| formula | space group | system | method | remark | energy of substitution [eV] |
|---|---|---|---|---|---|
| In3Ga4AlN8 | R3m, no. 160 | In-site Ge (Ge_In) (site 2 of 3), site fraction 1/9 | PET-OMat-S+D3(BJ) (machine-learned potential) | - | -0.90 |
| C15 ZrCo2 | Fd-3m, no. 227 | Zr-site Y (Y_Zr), site fraction 1/8 | optB88-vdW | doubtful: it includes the strain energy of another functional's geometry | 0.54 |
| Mg3Au12In | P4/mmm, no. 123 | Au-site Cd (Cd_Au) (site 4 of 5), site fraction 1/24 | PBEsol | - | 0.16 |
| Li2AgTlCl6 | R3 | In substituting for Tl, 1 in 4 | SevenNet-0 (machine-learned potential) | - | -1.79 |